We ran DFT (r2SCAN) on an O atom (bonded to 2 Ga and 1 Zn; to 2 Ga and 2 Zn without the defect; 2.45 Å from the defect) at an O vacancy holding two H (charge +2; as one H on metal and a hydroxyl; the missing O was bonded to 2 Ga and 2 Zn; nearest metals Ga at 1.7 Å, Ga at 2.3 Å, Zn at 2.4 Å, Zn at 2.5 Å and Ga at 3.5 Å) in non-crystalline Ga-Zn oxide of metal composition Ga:Zn = 2:1 (remark: such values missed their lab check; a learned potential made the glass) and found that its C_Q(¹⁷O) is 5.29 MHz and its asymmetry parameter η of the electric field gradient tensor is 0.60.
We ran LAK on r2SCAN geometries on an O atom (bonded to 2 In and 2 Ga; 2.94 Å from the defect) at an O vacancy (charge +2; the missing O was bonded to 2 In and 2 Ga; nearest metals Ga at 2.2 Å, In at 2.4 Å, In at 2.5 Å, Ga at 3.0 Å and Ga at 3.3 Å) in a-InGaZnO (In:Ga:Zn = 2:3:1) (remark: such values missed their lab check; a learned potential made the glass) and found that its C_Q(¹⁷O) is -1.83 MHz.
We ran LAK on r2SCAN geometries on an O atom (bonded to 1 Ga and 3 Zn at 1.89 to 2.10 Å) in non-crystalline Ga-Zn oxide of metal composition Ga:Zn = 1:5 (defect-free, melt-quenched sample 7) (remark: such values missed their lab check; a learned potential made the glass) and found that its C_Q(¹⁷O) is -1.58 MHz.
When an O atom (bonded to 3 In and 1 Zn at 2.02 to 2.43 Å) in non-crystalline In-Zn oxide of metal composition In:Zn = 2:1 (defect-free, melt-quenched sample 4) is calculated with LAK on r2SCAN geometries (remark: such values missed their lab check; a learned potential made the glass), the C_Q(¹⁷O) is 1.69 MHz.
We ran r2SCAN with semicore states on an O atom (bonded to 1 Ga and 3 Zn at 1.92 to 2.09 Å) in a-InGaZnO (In:Ga:Zn = 1:3:6) (defect-free, melt-quenched sample 7) (remark: such values missed their lab check; a learned potential made the glass) and found that its C_Q(¹⁷O) is 2.37 MHz.
We ran DFT (r2SCAN) on an O atom (bonded to 1 In and 2 Ga; 3.64 Å from the defect) at an O vacancy holding two H (charge +2; as one H on metal and a hydroxyl; the missing O was bonded to 3 Ga; nearest metals Ga at 1.8 Å, Ga at 2.1 Å, Ga at 2.1 Å, Ga at 3.1 Å and Ga at 3.6 Å) in amorphous In-Ga oxide (In:Ga = 1:5) (remark: such values missed their lab check; a learned potential made the glass) and found that its C_Q(¹⁷O) is 5.68 MHz and its asymmetry parameter η of the electric field gradient tensor is 0.15.
When an O atom (bonded to 2 In and 1 Ga at 1.89 to 2.16 Å) in amorphous In-Ga-Zn oxide (In:Ga:Zn = 1:4:1) (defect-free, quenched sample 4) is calculated with r2SCAN with semicore states (remark: such values missed their lab check; a learned potential made the glass), the C_Q(¹⁷O) is 5.09 MHz.
When an O atom (bonded to 1 In, 1 Ga and 2 Zn; 3.52 Å from the defect) at interstitial H (charge -1; as a hydroxyl; nearest metals Ga at 2.4 Å, Zn at 2.4 Å, In at 2.5 Å, In at 2.8 Å and Ga at 3.3 Å) in melt-quenched amorphous InGaZnO4 (quench rate 3 K/ps) is calculated with DFT (r2SCAN) (remark: such values missed their lab check; a learned potential made the glass; it may ionize in a larger cell; metals trap two of the electrons, and in HSE06 such forms are almost never as stable as charge +1; includes a lasting rearrangement of the glass), the C_Q(¹⁷O) is -2.97 MHz and the asymmetry parameter η of the electric field gradient tensor is 0.89.
When an O atom (bonded to 2 Ga and 2 Zn; 2.79 Å from the defect) at an O vacancy holding one H (charge +1; as H on metal; the missing O was bonded to 1 Ga and 2 Zn; nearest metals Ga at 1.7 Å, Zn at 2.0 Å, Zn at 2.1 Å, Ga at 3.0 Å and Zn at 3.4 Å) in non-crystalline Ga-Zn oxide of metal composition Ga:Zn = 1:2 is calculated with HSE06 on r2SCAN geometries (remark: such values missed their lab check; a learned potential made the glass), the C_Q(¹⁷O) is 2.66 MHz.
When an O atom (bonded to 3 In; 2.48 Å from the defect) at interstitial H (charge -1; as H on metal; nearest metals In at 1.8 Å, In at 1.9 Å, In at 2.9 Å, In at 3.0 Å and Ga at 3.7 Å) in non-crystalline In-Ga oxide of metal composition In:Ga = 2:1 is calculated with HSE06 on r2SCAN geometries (remark: such values missed their lab check; a learned potential made the glass; usually not the lowest form at this charge), the C_Q(¹⁷O) is 5.02 MHz.
When an O atom (bonded to 1 In and 2 Ga; 2.56 Å from the defect) at an O vacancy holding one H (charge -1; as H on metal; the missing O was bonded to 1 In and 2 Ga; nearest metals Ga at 1.7 Å, Ga at 1.9 Å, In at 2.2 Å, In at 3.2 Å and Ga at 3.5 Å) in non-crystalline In-Ga oxide of metal composition In:Ga = 1:2 is calculated with HSE06 on r2SCAN geometries (remark: such values missed their lab check; a learned potential made the glass; the structure isn't a minimum in HSE06; metals trap two of the electrons, and in HSE06 such forms are almost never as stable as charge +1), the C_Q(¹⁷O) is 5.32 MHz.
We ran HSE06 on r2SCAN geometries on an O atom (bonded to 2 In and 1 Ga; 2.62 Å from the defect) at interstitial H (charge -1; as H on metal; nearest metals Zn at 1.6 Å, In at 1.9 Å, In at 2.8 Å, Ga at 3.1 Å and In at 3.4 Å) in a-InGaZnO (In:Ga:Zn = 3:2:1) (remark: such values missed their lab check; a learned potential made the glass; usually not the lowest form at this charge; includes a lasting rearrangement of the glass) and found that its C_Q(¹⁷O) is 5.56 MHz.
We ran LAK on r2SCAN geometries on an O atom (bonded to 3 In; to 4 In without the defect; 3.74 Å from the defect) at interstitial H (charge -1; as a hydroxyl; nearest metals Zn at 2.3 Å, In at 2.5 Å, Zn at 2.5 Å, In at 2.7 Å and In at 3.0 Å) in a-InGaZnO (In:Ga:Zn = 3:1:1) (remark: such values missed their lab check; a learned potential made the glass; metals trap two of the electrons, and in HSE06 such forms are almost never as stable as charge +1) and found that its C_Q(¹⁷O) is 4.06 MHz.
We ran LAK on r2SCAN geometries on an O atom (bonded to 2 In and 2 Ga at 1.97 to 2.21 Å) in non-crystalline In-Ga oxide of metal composition In:Ga = 1:1 (defect-free, melt-quenched sample 6) (remark: such values missed their lab check; a learned potential made the glass) and found that its C_Q(¹⁷O) is 1.73 MHz.
We ran HSE06 on r2SCAN geometries on an O atom (bonded to 4 In; 2.90 Å from the defect) at interstitial H (charge -1; as a hydroxyl; nearest metals Ga at 2.5 Å, Ga at 2.5 Å, In at 2.6 Å, In at 2.7 Å and In at 2.8 Å) in a-InGaZnO (In:Ga:Zn = 4:1:1) (remark: such values missed their lab check; a learned potential made the glass; the structure isn't a minimum in HSE06; metals trap two of the electrons, and in HSE06 such forms are almost never as stable as charge +1) and found that its C_Q(¹⁷O) is 1.75 MHz.
When an O atom (bonded to 4 In at 2.13 to 2.42 Å) in amorphous In-Ga oxide (In:Ga = 3:1) (defect-free, quenched sample 7) is calculated with r2SCAN with semicore states (remark: such values missed their lab check; a learned potential made the glass), the C_Q(¹⁷O) is 2.40 MHz.
When an O atom (bonded to 4 Zn; 2.23 Å from the defect) at an O vacancy holding one H (charge +1; as H on metal; the missing O was bonded to 4 Zn; nearest metals Zn at 1.9 Å, Zn at 2.0 Å, Zn at 2.1 Å, Zn at 3.1 Å and Zn at 3.1 Å) in non-crystalline In-Zn oxide of metal composition In:Zn = 1:5 is calculated with LAK on r2SCAN geometries (remark: such values missed their lab check; a learned potential made the glass), the C_Q(¹⁷O) is -1.88 MHz.
We ran HSE06 on r2SCAN geometries on an O atom (bonded to 3 Ga; 3.38 Å from the defect) at interstitial H (charge -1; as a hydroxyl; nearest metals Ga at 2.3 Å, Ga at 2.3 Å, Zn at 3.0 Å, Ga at 3.0 Å and Ga at 3.1 Å) in non-crystalline Ga-Zn oxide of metal composition Ga:Zn = 5:1 (remark: such values missed their lab check; a learned potential made the glass; the structure isn't a minimum in HSE06; metals trap two of the electrons) and found that its C_Q(¹⁷O) is 5.86 MHz.
We ran LAK on r2SCAN geometries on an O atom (bonded to 3 In; 3.60 Å from the defect) at an O vacancy (charge +2; the missing O was bonded to 4 In; nearest metals In at 2.3 Å, In at 2.5 Å, In at 2.5 Å, In at 2.7 Å and In at 3.7 Å) in In2O3 in the amorphous phase (remark: such values missed their lab check; a learned potential made the glass) and found that its C_Q(¹⁷O) is 3.61 MHz.
We ran HSE06 on r2SCAN geometries on an O atom (bonded to 2 Ga and 1 Zn; 3.25 Å from the defect) at an O vacancy (charge 0; the missing O was bonded to 2 Ga and 1 Zn; nearest metals Ga at 1.6 Å, Ga at 1.9 Å, Zn at 2.6 Å, Ga at 3.0 Å and Ga at 3.1 Å) in amorphous In-Ga-Zn oxide (In:Ga:Zn = 1:2:1) (remark: such values missed their lab check; a learned potential made the glass) and found that its C_Q(¹⁷O) is 5.49 MHz.
When an O atom (bonded to 1 In and 3 Zn; 3.37 Å from the defect) at an O vacancy (charge +2; the missing O was bonded to 1 In, 1 Ga and 2 Zn; nearest metals Zn at 2.1 Å, Zn at 2.3 Å, In at 2.4 Å, Ga at 2.4 Å and Zn at 3.3 Å) in a-InGaZnO (In:Ga:Zn = 2:1:3) is calculated with DFT (r2SCAN) (remark: such values missed their lab check; a learned potential made the glass), the C_Q(¹⁷O) is 2.59 MHz and the asymmetry parameter η of the electric field gradient tensor is 0.80.
We ran DFT (r2SCAN) on an O atom (bonded to 3 In and 1 Ga; to 2 In and 1 Ga without the defect; 3.26 Å from the defect) at interstitial H (charge -1; as a hydroxyl; nearest metals In at 2.7 Å, In at 2.8 Å, In at 2.8 Å, In at 3.0 Å and In at 3.0 Å) in a-InGaZnO (In:Ga:Zn = 10:1:1) (remark: such values missed their lab check; a learned potential made the glass; metals trap two of the electrons, and in HSE06 such forms are almost never as stable as charge +1; includes a lasting rearrangement of the glass) and found that its C_Q(¹⁷O) is 2.81 MHz and its asymmetry parameter η of the electric field gradient tensor is 0.78.
We ran LAK on r2SCAN geometries on an O atom (bonded to 1 In and 3 Zn; 2.70 Å from the defect) at an O vacancy holding one H (charge +1; as H on metal; the missing O was bonded to 1 In and 3 Zn; nearest metals Zn at 2.0 Å, In at 2.2 Å, Zn at 2.3 Å, In at 3.0 Å and Zn at 3.1 Å) in amorphous In-Zn oxide (In:Zn = 1:1) (remark: such values missed their lab check; a learned potential made the glass; includes a lasting rearrangement of the glass; the sign means little, as η is near 1) and found that its C_Q(¹⁷O) is -2.48 MHz.
We ran HSE06 on r2SCAN geometries on an O atom (bonded to 2 In and 2 Zn; 3.59 Å from the defect) at an O vacancy (charge +2; the missing O was bonded to 3 In and 1 Zn; nearest metals In at 2.2 Å, In at 2.3 Å, Zn at 2.7 Å, In at 2.7 Å and In at 3.4 Å) in non-crystalline In-Zn oxide of metal composition In:Zn = 5:1 (remark: such values missed their lab check; a learned potential made the glass) and found that its C_Q(¹⁷O) is 1.30 MHz.
When an O atom (bonded to 2 Ga and 1 Zn; to 2 Ga and 2 Zn without the defect; 2.68 Å from the defect) at interstitial H (charge +1; as a hydroxyl; nearest metals Zn at 2.3 Å, Zn at 2.4 Å, Zn at 2.4 Å, Zn at 2.6 Å and Ga at 3.6 Å) in non-crystalline Ga-Zn oxide of metal composition Ga:Zn = 1:1 is calculated with LAK on r2SCAN geometries (remark: such values missed their lab check; a learned potential made the glass), the C_Q(¹⁷O) is 5.20 MHz.
When an O atom (bonded to 2 In and 2 Zn at 1.92 to 2.26 Å) in non-crystalline In-Zn oxide of metal composition In:Zn = 1:2 (defect-free, melt-quenched sample 6) is calculated with LAK on r2SCAN geometries (remark: such values missed their lab check; a learned potential made the glass), the C_Q(¹⁷O) is 2.19 MHz.